Relaxed structures from a DFT study of Cu on Ga's site next to Sn on Ga's site in GaAs (F-43m)

They can include metastable forms and reference structures, such as a clean host or a free molecule. Learned potentials proposed many of the starting structures, and made any amorphous part.

A periodic cell (As128CuGa126Sn, net moment 1 μB), relaxed in HSE06:
256
Lattice="-11.3671 11.3671 11.3671 11.3671 -11.3671 11.3671 11.3671 11.3671 -11.3671" pbc="T T T"
Ga 11.368 8.524 -8.524
Ga 8.524 11.365 -8.524
As 9.948 9.946 -7.106
As 7.104 12.788 -7.106
Ga 11.368 5.691 -5.686
Ga 8.527 8.524 -5.684
Ga 5.691 11.364 -5.683
Ga 8.528 14.2 -5.678
Ga 5.686 17.043 -5.678
As 12.787 4.27 -4.263
As 9.96 7.115 -4.267
As 7.114 9.949 -4.263
As 4.268 12.783 -4.261
As 9.949 12.78 -4.262
As 7.105 15.618 -4.257
Ga 8.511 5.694 -2.872
Ga 5.675 8.509 -2.877
Ga 17.048 2.848 -2.836
Ga 11.363 2.857 -2.84
Ga 14.203 5.693 -2.837
Ga 11.371 8.572 -2.849
Ga 8.574 11.324 -2.815
Ga 2.851 11.362 -2.839
Ga 5.698 14.184 -2.829
Ga 2.851 17.044 -2.836
As 4.178 4.183 -1.498
As 7.225 7.238 -1.469
As 7.108 1.42 -1.422
As 12.783 1.431 -1.419
As 18.469 1.423 -1.418
As 9.942 4.294 -1.427
As 15.626 4.27 -1.419
As 12.781 7.121 -1.43
As 4.283 9.94 -1.425
As 9.954 9.89 -1.387
As 1.426 12.783 -1.421
As 7.122 12.752 -1.415
As 4.273 15.617 -1.419
As 1.427 18.467 -1.418
Sn 5.704 5.72 -0.052
Ga 11.373 -0.001 -0.001
Ga 17.045 0.005 0.001
Ga 2.804 2.807 0.022
Ga 8.559 2.832 -0.024
Ga 19.889 2.842 0.003
Ga 14.197 2.859 0
Ga 11.332 5.748 0.008
Ga 14.2 8.529 0.003
Ga 2.82 8.558 -0.023
Cu 8.545 8.579 0.004
Ga 5.735 11.313 0.03
Ga 11.36 11.345 -0.043
Ga 2.856 14.194 0.002
Ga 8.531 14.185 0.005
Ga 0.006 17.046 0.002
Ga 5.688 17.041 0.002
As 12.789 -1.422 1.421
As 18.468 -1.419 1.421
As 4.266 1.416 1.421
As 9.956 1.42 1.423
As 15.621 1.431 1.42
As 21.311 1.419 1.421
As 1.41 4.264 1.422
As 12.769 4.291 1.415
As -1.424 7.106 1.422
As 9.913 7.195 1.413
As 7.16 9.873 1.439
As 1.413 9.957 1.426
As -1.423 12.79 1.421
As 4.282 12.766 1.419
As 9.949 12.76 1.417
As 1.43 15.621 1.42
As 7.107 15.618 1.418
As -1.418 18.469 1.421
As 7.178 4.217 1.49
As 4.2 7.181 1.498
Ga 2.841 -0.005 2.845
Ga 8.528 0 2.839
Ga 14.208 0.004 2.84
Ga -0.007 2.838 2.846
Ga 17.049 2.843 2.842
Ga 11.371 2.857 2.84
Ga -2.844 5.682 2.844
Ga 14.206 5.689 2.844
Ga -0.004 8.527 2.843
Ga 11.368 8.528 2.845
Ga 8.507 11.346 2.838
Ga 2.845 11.374 2.846
Ga 0.001 14.21 2.841
Ga 5.687 14.2 2.844
Ga 2.845 17.047 2.84
Ga 5.668 2.825 2.867
Ga 2.815 5.667 2.87
Ga 8.573 5.755 2.858
Ga 5.708 8.591 2.888
As 4.273 -1.422 4.255
As 9.947 -1.42 4.261
As 15.63 -1.418 4.26
As 1.423 1.423 4.259
As 7.112 1.417 4.27
As 12.788 1.427 4.261
As -1.424 4.261 4.266
As 4.263 4.266 4.275
As 9.954 4.272 4.27
As 15.629 4.263 4.263
As -4.263 7.101 4.266
As 1.409 7.109 4.276
As 7.097 7.111 4.282
As 12.795 7.108 4.271
As -1.422 9.947 4.266
As 4.241 9.96 4.296
As 9.952 9.953 4.272
As 1.419 12.792 4.265
As 7.107 12.788 4.27
As -1.419 15.632 4.26
As 4.264 15.627 4.262
As 1.427 18.471 4.258
Ga 5.683 -5.685 5.684
Ga 2.852 -2.841 5.673
Ga 8.523 -2.842 5.68
Ga 14.195 -2.839 5.666
Ga 0.005 0.001 5.682
Ga 5.685 -0.003 5.687
Ga 11.367 0.004 5.681
Ga 2.839 2.838 5.689
Ga 14.213 2.84 5.686
Ga 8.527 2.851 5.687
Ga -0.007 5.68 5.692
Ga 5.686 5.688 5.699
Ga 11.378 5.688 5.691
Ga -2.841 8.522 5.686
Ga 2.832 8.527 5.703
Ga 8.533 8.534 5.689
Ga 0 11.37 5.686
Ga 5.683 11.379 5.695
Ga -2.839 14.203 5.671
Ga 2.84 14.213 5.686
Ga 8.522 14.209 5.686
As 7.103 -7.103 7.107
As 4.263 -4.263 7.103
As 9.944 -4.264 7.1
As 15.615 -4.266 7.076
As 1.442 -1.416 7.083
As 7.105 -1.423 7.105
As 12.79 -1.419 7.102
As 4.268 1.422 7.104
As 9.948 1.424 7.104
As 1.42 4.262 7.107
As 7.106 4.263 7.112
As 12.795 4.26 7.11
As -7.099 7.1 7.11
As -1.425 7.101 7.111
As 4.259 7.105 7.114
As 9.949 7.105 7.11
As -4.261 9.945 7.105
As 1.412 9.95 7.116
As 7.103 9.949 7.109
As -1.42 12.795 7.106
As 4.259 12.796 7.113
As 9.944 12.787 7.107
As -4.264 15.627 7.081
Ga 11.358 -8.526 8.526
Ga 8.522 -5.68 8.525
Ga 14.171 -5.664 8.482
Ga 5.68 -2.841 8.526
Ga 11.361 -2.837 8.516
Ga 2.842 0.003 8.521
Ga 8.523 0.002 8.524
Ga 0.003 2.832 8.525
Ga 5.684 2.841 8.529
Ga 11.371 2.841 8.527
Ga -2.841 5.673 8.53
Ga 2.84 5.681 8.531
Ga 8.53 5.685 8.53
Ga -5.678 8.521 8.528
Ga -0.005 8.522 8.531
Ga 5.683 8.529 8.53
Ga 11.371 8.522 8.529
Ga -8.524 11.359 8.527
Ga -2.836 11.365 8.521
Ga 2.838 11.373 8.53
Ga 8.523 11.368 8.529
Ga -5.663 14.18 8.484
As 9.942 -7.103 9.947
As 7.102 -4.262 9.947
As 12.78 -4.26 9.943
As 4.26 -1.422 9.945
As 9.945 -1.419 9.945
As 1.432 1.426 9.945
As 7.105 1.419 9.948
As -1.423 4.25 9.948
As 4.266 4.265 9.948
As 9.949 4.261 9.948
As -4.261 7.098 9.948
As 1.417 7.101 9.95
As 7.104 7.105 9.948
As -7.101 9.943 9.948
As -1.422 9.947 9.949
As 4.259 9.949 9.949
As 9.943 9.941 9.947
Ga 5.681 -5.681 11.37
Ga 11.358 -5.68 11.365
Ga 8.522 -2.841 11.365
Ga 5.68 -0.003 11.365
Ga 11.362 0.006 11.365
Ga 2.845 2.842 11.363
Ga 8.524 2.842 11.367
Ga -0.004 5.674 11.365
Ga 5.684 5.685 11.367
Ga -8.522 8.521 11.37
Ga -2.841 8.521 11.365
Ga 2.84 8.523 11.367
Ga 8.523 8.523 11.369
Ga -5.679 11.362 11.365
Ga 11.358 11.356 11.37
As 7.103 -7.103 12.789
As 4.261 -4.261 12.787
As 1.418 -1.414 12.787
As 7.103 -1.424 12.787
As 4.263 1.418 12.786
As 1.416 4.254 12.785
As 7.104 4.263 12.787
As -7.099 7.1 12.786
As -1.424 7.099 12.785
As 4.26 7.102 12.787
As -9.944 9.944 12.787
As -4.258 9.945 12.786
Ga 5.683 -2.847 14.209
Ga 2.84 -0.005 14.203
Ga 8.525 -0.004 14.205
Ga -0.01 2.824 14.197
Ga 5.683 2.837 14.201
Ga -2.846 5.676 14.204
Ga 2.834 5.679 14.2
Ga 8.525 5.683 14.207
Ga -5.678 8.522 14.204
Ga -0.006 8.524 14.201
Ga 5.68 8.524 14.207
As 4.263 -1.426 15.627
As 1.418 1.415 15.627
As 7.104 1.416 15.623
As -1.426 4.253 15.621
As 4.257 4.257 15.617
As -4.262 7.101 15.627
As 1.412 7.102 15.619
As 7.104 7.106 15.625
Ga 5.686 -0.01 17.041
Ga 2.838 2.838 17.038
Ga -0.014 5.681 17.035
Ga 5.677 5.678 17.031
Ga 2.848 -2.843 17.056
Ga 0.001 -0.001 17.056
As 1.423 -1.424 18.476
As 4.256 1.407 18.457
As 1.403 4.254 18.454
As 1.406 1.406 21.309

A periodic cell (As128CuGa126Sn, charge -1), relaxed in HSE06:
256
Lattice="-11.3671 11.3671 11.3671 11.3671 -11.3671 11.3671 11.3671 11.3671 -11.3671" pbc="T T T"
As 7.102 7.102 -7.101
As 9.95 9.95 -7.114
Ga 5.682 5.682 -5.668
Ga 8.53 8.53 -5.694
As 12.782 4.261 -4.261
As 9.951 7.102 -4.28
As 7.102 9.951 -4.281
As 4.261 12.783 -4.261
Ga 8.515 5.7 -2.852
Ga 5.7 8.515 -2.852
Ga 11.398 8.507 -2.884
Ga 8.506 11.398 -2.883
Ga 11.352 2.848 -2.833
Ga 17.05 2.843 -2.839
Ga 5.625 2.864 -2.81
Ga 2.864 5.625 -2.811
Ga 14.21 5.679 -2.848
Ga 2.848 11.352 -2.833
Ga 5.679 14.211 -2.848
Ga 2.843 17.051 -2.839
As 6.961 6.962 -1.456
As 10.026 10.026 -1.494
As 7.098 1.442 -1.417
As 12.781 1.421 -1.42
As 18.472 1.42 -1.421
As 4.301 4.302 -1.379
As 9.918 4.255 -1.419
As 15.628 4.262 -1.419
As 1.442 7.098 -1.417
As 12.79 7.101 -1.423
As 4.254 9.919 -1.419
As 1.421 12.782 -1.42
As 7.101 12.791 -1.423
As 4.262 15.628 -1.419
As 1.42 18.472 -1.421
Ga 2.867 2.867 -0.053
Sn 8.486 8.486 -0.056
Ga 5.682 0.022 0.001
Ga 11.367 -0.005 0.007
Ga 14.209 2.834 0
Ga 11.376 5.647 -0.025
Ga 0.021 5.682 0.001
Cu 5.651 5.652 0.027
Ga -0.005 11.368 0.007
Ga 5.647 11.376 -0.025
Ga 2.834 14.209 0
Ga 8.491 2.859 0.059
Ga 2.859 8.491 0.059
As 1.424 -1.416 1.418
As 7.103 -1.413 1.419
As 18.472 -1.422 1.42
As -1.416 1.424 1.418
As 4.265 1.443 1.415
As 9.951 1.41 1.421
As 15.631 1.416 1.421
As 12.79 4.25 1.425
As 1.443 4.265 1.415
As 7.053 4.299 1.374
As -1.414 7.104 1.419
As 4.298 7.054 1.375
As 15.63 7.101 1.419
As 1.409 9.951 1.421
As 4.249 12.79 1.425
As 1.416 15.631 1.421
As 7.1 15.63 1.419
As -1.422 18.472 1.42
As 9.993 7.021 1.494
As 7.021 9.993 1.494
Ga 5.688 -2.836 2.837
Ga 11.369 -2.845 2.845
Ga 17.052 -2.843 2.844
Ga 2.856 0.017 2.824
Ga 8.528 0.001 2.849
Ga 14.21 -0.006 2.844
Ga 19.896 0.006 2.833
Ga 11.361 2.827 2.848
Ga 17.051 2.845 2.836
Ga 0.017 2.856 2.824
Ga 5.731 2.864 2.815
Ga -2.837 5.689 2.837
Ga 2.864 5.731 2.815
Ga 14.208 5.679 2.839
Ga 0 8.529 2.849
Ga -2.846 11.369 2.845
Ga 2.826 11.361 2.848
Ga -0.006 14.211 2.844
Ga 5.679 14.208 2.839
Ga -2.843 17.053 2.844
Ga 2.844 17.052 2.836
Ga 0.005 19.896 2.833
Ga 8.466 5.584 2.852
Ga 5.584 8.466 2.852
Ga 11.381 8.534 2.86
Ga 8.533 11.382 2.86
As 4.264 4.264 4.238
As 7.096 7.096 4.25
As 7.104 -4.262 4.262
As 12.786 -4.266 4.264
As 4.267 -1.415 4.254
As 9.948 -1.426 4.266
As 15.629 -1.426 4.265
As 1.427 1.427 4.253
As 7.102 1.413 4.268
As 12.791 1.414 4.267
As 18.472 1.426 4.255
As 9.957 4.249 4.283
As -1.415 4.267 4.254
As 15.629 4.26 4.263
As -4.262 7.105 4.262
As 1.413 7.102 4.268
As 12.792 7.097 4.27
As -1.427 9.948 4.266
As 9.94 9.94 4.269
As 4.248 9.958 4.283
As -4.266 12.786 4.264
As 1.413 12.792 4.267
As 7.097 12.793 4.271
As -1.426 15.629 4.265
As 4.26 15.629 4.263
As 1.426 18.472 4.255
Ga 14.213 -2.855 5.692
Ga 2.854 -2.84 5.668
Ga 8.53 -2.847 5.689
Ga 0.007 0.007 5.667
Ga 5.691 -0.004 5.684
Ga 11.371 -0.009 5.69
Ga 17.05 0.006 5.673
Ga 8.526 2.825 5.688
Ga 14.209 2.837 5.686
Ga -2.841 2.854 5.668
Ga 2.854 2.855 5.665
Ga -0.004 5.692 5.684
Ga 5.675 5.675 5.669
Ga 11.367 5.674 5.693
Ga -2.847 8.531 5.689
Ga 2.825 8.527 5.688
Ga 8.507 8.507 5.677
Ga -0.01 11.371 5.69
Ga 5.674 11.367 5.693
Ga 11.365 11.365 5.685
Ga -2.855 14.214 5.692
Ga 2.837 14.209 5.686
Ga 0.006 17.051 5.673
As 7.104 -7.103 7.107
As 4.264 -4.263 7.102
As 9.951 -4.265 7.108
As 15.617 -4.275 7.114
As 1.436 -1.413 7.087
As 7.106 -1.427 7.109
As 12.79 -1.429 7.109
As -1.413 1.436 7.087
As 4.265 1.424 7.097
As 9.949 1.412 7.112
As -4.263 4.264 7.102
As 1.424 4.265 7.097
As 7.103 4.26 7.099
As 12.793 4.259 7.111
As -7.103 7.104 7.107
As -1.427 7.106 7.109
As 4.26 7.103 7.099
As 9.942 7.101 7.103
As 1.411 9.949 7.112
As 7.101 9.942 7.103
As 12.785 9.941 7.103
As -4.265 9.951 7.108
As -1.429 12.791 7.109
As 4.259 12.793 7.111
As 9.941 12.785 7.103
As -4.275 15.618 7.114
Ga 8.533 -5.687 8.529
Ga 11.383 -2.858 8.541
Ga 5.688 -2.847 8.526
Ga 2.852 0.004 8.519
Ga 8.529 -0.009 8.531
Ga 5.686 2.841 8.521
Ga 11.369 2.835 8.529
Ga 0.004 2.852 8.519
Ga -2.848 5.688 8.526
Ga 2.841 5.686 8.521
Ga 8.521 5.677 8.521
Ga -5.687 8.533 8.528
Ga -0.009 8.529 8.531
Ga 5.677 8.521 8.521
Ga 11.362 8.522 8.523
Ga -2.858 11.383 8.541
Ga 2.835 11.369 8.529
Ga 8.522 11.362 8.523
As 9.954 -7.105 9.947
As 7.108 -4.265 9.948
As 4.265 -1.421 9.944
As 9.951 -1.427 9.948
As 1.437 1.437 9.939
As 7.105 1.419 9.945
As -1.422 4.265 9.944
As 4.267 4.267 9.942
As 9.945 4.261 9.945
As -4.266 7.108 9.948
As 1.419 7.105 9.945
As 7.102 7.102 9.943
As 4.261 9.945 9.945
As 9.941 9.941 9.945
As -7.105 9.954 9.947
As -1.427 9.951 9.948
Ga 8.532 -8.524 11.363
Ga 5.686 -5.686 11.365
Ga 2.847 -2.845 11.362
Ga 8.532 -2.845 11.371
Ga 0.035 0.036 11.385
Ga 5.686 0 11.368
Ga -2.845 2.847 11.362
Ga 8.521 2.844 11.369
Ga 2.852 2.853 11.368
Ga -5.686 5.686 11.365
Ga -0.001 5.686 11.368
Ga 5.685 5.685 11.368
Ga 11.364 5.684 11.365
Ga -8.525 8.532 11.363
Ga -2.845 8.532 11.371
Ga 2.843 8.521 11.369
Ga 8.522 8.522 11.364
Ga 5.684 11.364 11.365
Ga 11.365 11.365 11.359
As 7.108 -7.103 12.785
As 1.427 -1.424 12.788
As 7.105 -1.423 12.787
As -1.424 1.427 12.788
As 4.264 1.422 12.788
As 9.939 1.425 12.789
As 1.421 4.264 12.788
As 7.102 4.264 12.79
As -7.104 7.108 12.785
As -1.423 7.106 12.787
As 4.264 7.102 12.79
As 1.424 9.94 12.789
Ga 5.684 -2.844 14.206
Ga 2.845 0.001 14.212
Ga 0.001 2.845 14.212
Ga 5.681 2.844 14.215
Ga -2.845 5.684 14.206
Ga 2.843 5.682 14.215
As 4.263 -1.427 15.626
As 1.418 1.418 15.628
As -1.427 4.263 15.626
As 4.261 4.261 15.635
Ga 5.682 -5.681 17.049
Ga -5.682 5.682 17.049
Ga 2.843 -2.843 17.054
Ga 5.676 -0.002 17.051
Ga -2.843 2.843 17.054
Ga 2.837 2.837 17.058
Ga -0.002 5.677 17.051
As 4.262 1.413 18.465
As 1.412 4.262 18.465
Ga 2.836 0.004 19.889
Ga 0.004 2.836 19.889
As 1.413 1.414 21.314

A periodic cell (As128CuGa126Sn, net moment 1 μB), relaxed in DD-r2SCAN (8.6% exact exchange):
256
Lattice="-11.3151 11.3151 11.3151 11.3151 -11.3151 11.3151 11.3151 11.3151 -11.3151" pbc="T T T"
Ga 11.316 8.486 -8.486
Ga 8.485 11.314 -8.485
As 9.903 9.902 -7.074
Ga 11.316 5.666 -5.661
Ga 8.488 8.486 -5.658
Ga 5.664 11.314 -5.658
Ga 8.488 14.137 -5.653
Ga 5.66 16.967 -5.652
As 12.728 4.252 -4.243
As 9.915 7.085 -4.248
As 7.081 9.906 -4.245
As 4.248 12.725 -4.242
As 9.903 12.723 -4.242
As 7.073 15.548 -4.237
Ga 8.475 5.672 -2.858
Ga 5.65 8.474 -2.864
Ga 11.311 2.845 -2.826
Ga 16.97 2.836 -2.823
Ga 14.137 5.669 -2.824
Ga 11.316 8.534 -2.833
Ga 2.836 11.311 -2.827
Ga 8.533 11.275 -2.804
Ga 5.672 14.121 -2.816
Ga 2.838 16.967 -2.823
As 4.156 4.163 -1.494
As 7.199 7.215 -1.462
As 7.075 1.415 -1.416
As 12.724 1.425 -1.413
As 18.384 1.418 -1.412
As 9.897 4.276 -1.419
As 15.554 4.252 -1.413
As 12.721 7.089 -1.422
As 9.902 9.847 -1.377
As 4.262 9.896 -1.418
As 1.419 12.726 -1.414
As 7.089 12.696 -1.409
As 4.253 15.547 -1.412
As 1.42 18.384 -1.412
Sn 5.68 5.697 -0.051
Ga 11.321 0 -0.001
Ga 16.967 0.006 0.001
Ga 2.79 2.794 0.021
Ga 8.521 2.819 -0.023
Ga 14.132 2.847 0.001
Ga 11.28 5.722 0.013
Ga 2.806 8.521 -0.022
Cu 8.509 8.54 0.004
Ga 14.134 8.491 0.002
Ga 5.706 11.265 0.029
Ga 11.307 11.293 -0.041
Ga 2.842 14.131 0.002
Ga 8.491 14.122 0.004
Ga 0.005 16.969 0.001
Ga 5.662 16.965 0.002
As 1.416 -1.416 1.413
As 7.076 -1.414 1.412
As 12.73 -1.415 1.414
As 18.383 -1.412 1.414
As 4.246 1.411 1.414
As 9.911 1.414 1.417
As 15.55 1.425 1.413
As 21.213 1.414 1.414
As 1.403 4.246 1.415
As 12.712 4.271 1.409
As -1.418 7.075 1.416
As 9.863 7.165 1.399
As 7.128 9.829 1.423
As 1.405 9.914 1.42
As 4.261 12.71 1.413
As 9.903 12.703 1.41
As 7.074 15.548 1.412
As 1.423 15.551 1.413
As -1.412 18.386 1.414
As 7.149 4.196 1.487
As 4.177 7.153 1.495
Ga 16.969 -2.829 2.826
Ga 2.828 -0.004 2.832
Ga 8.489 0.001 2.826
Ga 14.143 0.005 2.827
Ga -0.007 2.826 2.833
Ga 11.319 2.845 2.827
Ga 16.971 2.831 2.829
Ga -2.831 5.657 2.831
Ga 8.54 5.73 2.844
Ga 14.141 5.664 2.831
Ga -0.005 8.49 2.83
Ga 11.313 8.484 2.828
Ga 2.831 11.324 2.833
Ga 8.467 11.292 2.822
Ga 0 14.146 2.828
Ga 5.661 14.136 2.831
Ga 2.832 16.971 2.827
Ga 5.643 2.813 2.854
Ga 2.801 5.643 2.858
Ga 5.684 8.556 2.872
As 18.387 -4.241 4.239
As 4.253 -1.414 4.236
As 9.901 -1.413 4.242
As 15.558 -1.411 4.24
As 1.417 1.417 4.239
As 12.73 1.421 4.242
As 18.387 1.416 4.241
As -1.417 4.243 4.246
As 15.558 4.244 4.244
As -4.244 7.07 4.247
As -1.416 9.903 4.246
As 9.907 9.907 4.25
As 1.412 12.735 4.246
As 7.074 12.729 4.249
As -1.413 15.562 4.241
As 4.245 15.556 4.242
As 1.42 18.388 4.238
As 7.079 1.411 4.251
As 4.244 4.248 4.254
As 9.909 4.253 4.252
As 1.402 7.078 4.257
As 7.066 7.079 4.259
As 12.736 7.077 4.251
As 4.222 9.917 4.275
Ga 2.838 -2.826 5.648
Ga 14.131 -2.825 5.64
Ga -2.827 14.14 5.646
Ga 5.657 -5.657 5.658
Ga 8.484 -2.828 5.654
Ga 0.004 0.002 5.656
Ga 5.658 -0.002 5.661
Ga 11.314 0.005 5.655
Ga 2.826 2.827 5.663
Ga 8.488 2.839 5.661
Ga 14.148 2.828 5.66
Ga -0.008 5.655 5.667
Ga 5.661 5.665 5.671
Ga 11.326 5.663 5.666
Ga -2.828 8.484 5.66
Ga 2.82 8.49 5.676
Ga 8.494 8.496 5.662
Ga -0.001 11.319 5.66
Ga 5.657 11.329 5.669
Ga 2.827 14.15 5.66
Ga 8.483 14.144 5.659
As 15.544 -4.245 7.045
As 7.07 -7.07 7.074
As 4.243 -4.242 7.07
As 9.898 -4.243 7.067
As 1.433 -1.409 7.052
As 7.072 -1.416 7.073
As 12.73 -1.411 7.069
As 4.248 1.417 7.071
As 9.902 1.418 7.072
As 1.413 4.244 7.074
As 7.074 4.245 7.079
As 12.736 4.242 7.078
As -7.067 7.069 7.077
As -1.419 7.07 7.079
As 4.239 7.074 7.081
As 9.904 7.073 7.076
As -4.242 9.9 7.073
As 1.405 9.905 7.083
As 7.07 9.904 7.076
As -1.414 12.738 7.074
As 4.239 12.739 7.081
As 9.898 12.729 7.074
As -4.245 15.558 7.051
Ga 14.105 -5.638 8.442
Ga -5.639 14.115 8.445
Ga 11.305 -8.486 8.486
Ga 8.482 -5.654 8.486
Ga 5.653 -2.827 8.487
Ga 11.308 -2.823 8.478
Ga 2.829 0.005 8.483
Ga 8.484 0.003 8.485
Ga 0.003 2.821 8.486
Ga 5.658 2.83 8.489
Ga 11.319 2.829 8.489
Ga -2.829 5.648 8.492
Ga 2.827 5.656 8.491
Ga 8.49 5.661 8.49
Ga -5.652 8.483 8.489
Ga -0.005 8.485 8.492
Ga 5.657 8.491 8.49
Ga 11.319 8.484 8.49
Ga -8.485 11.308 8.487
Ga -2.824 11.315 8.482
Ga 2.825 11.322 8.491
Ga 8.484 11.317 8.489
As 9.896 -7.07 9.901
As 7.07 -4.241 9.901
As 12.721 -4.24 9.898
As 4.24 -1.414 9.899
As 9.899 -1.412 9.899
As 1.424 1.42 9.9
As 7.072 1.414 9.902
As -1.416 4.232 9.902
As 4.246 4.246 9.902
As 9.903 4.242 9.903
As -4.242 7.067 9.903
As 1.411 7.07 9.904
As 7.071 7.073 9.902
As -7.069 9.899 9.902
As -1.416 9.903 9.904
As 4.239 9.905 9.903
As 9.896 9.896 9.901
Ga 8.483 -8.485 11.317
Ga 5.655 -5.654 11.318
Ga 11.305 -5.653 11.313
Ga 8.483 -2.827 11.313
Ga 5.654 -0.002 11.313
Ga 11.309 0.008 11.313
Ga 2.831 2.83 11.311
Ga 8.484 2.831 11.315
Ga -0.004 5.65 11.313
Ga 5.658 5.66 11.315
Ga -8.483 8.484 11.317
Ga -2.828 8.484 11.313
Ga 2.827 8.485 11.315
Ga 8.484 8.485 11.317
Ga -5.653 11.311 11.313
Ga 11.305 11.305 11.318
As 7.07 -7.069 12.73
As 4.241 -4.241 12.729
As 1.41 -1.408 12.729
As 7.07 -1.416 12.729
As 4.243 1.413 12.727
As 9.898 1.418 12.73
As 1.409 4.236 12.727
As 7.071 4.245 12.728
As -7.067 7.069 12.728
As -1.418 7.068 12.726
As 4.241 7.071 12.728
Ga 5.656 -2.833 14.143
Ga 2.826 -0.005 14.138
Ga 8.485 -0.002 14.14
Ga -0.01 2.812 14.132
Ga 5.657 2.825 14.136
Ga -2.834 5.651 14.139
Ga 2.821 5.654 14.135
Ga 8.485 5.658 14.142
Ga -5.653 8.485 14.139
Ga -0.006 8.486 14.136
As -1.42 4.235 15.549
As 4.238 4.239 15.546
As 1.405 7.07 15.548
As 4.243 -1.418 15.555
As 1.412 1.41 15.555
As 7.071 1.411 15.552
As -4.243 7.07 15.556
Ga 2.835 -2.829 16.978
Ga 0 -0.001 16.976
Ga 5.66 -0.01 16.962
Ga 2.824 2.826 16.96
Ga -0.014 5.656 16.957
Ga 5.65 5.653 16.954
As 1.416 -1.416 18.39
As 4.237 1.401 18.371
As 1.395 4.235 18.369
As 1.398 1.4 21.211
